DFT results

According to PET-OMAD-S+D3(BJ) (machine-learned potential), BiNaSSe in I4_1md, tetragonal has a min. optical phonon freq. at Γ (imag. as negative) of -55.67 cm-1. According to DFT-r2SCAN, NbP (niobium phosphide) in I4_1md, tetragonal has a min. optical phonon freq. at Γ (imag. as negative) of 180.3 cm-1. According to MACE-MPA-0 (machine-learned potential), CoMnO6Sr2 in P4/mmm, tetragonal has a min. optical phonon freq. at Γ (imag. as negative) of -141.8 cm-1. According to DFT-PBEsol, hexagonal hafnium diboride (-0.8% uniaxial deformation along [0001]) has a min. optical phonon freq. at Γ (imag. as negative) of 457.7 cm-1. At the PET-OMat-S (machine-learned potential) level, CuPt in P4/mmm, tetragonal (external pressure of 6 GPa) shows a min. optical phonon freq. at Γ (imag. as negative) of 170.2 cm-1. According to PET-MAD-S 1.6 (machine-learned potential), Ga2InSb3 in Imm2, orthorhombic has a min. optical phonon freq. at Γ (imag. as negative) of 50.34 cm-1. At the r2SCAN+D3(BJ)-ATM level, β-AlGaO3 shows a min. optical phonon freq. at Γ (imag. as negative) of 131.9 cm-1. According to rVV10, Se4SnZr in P-3m1, trigonal has a min. optical phonon freq. at Γ (imag. as negative) of 22.42 cm-1.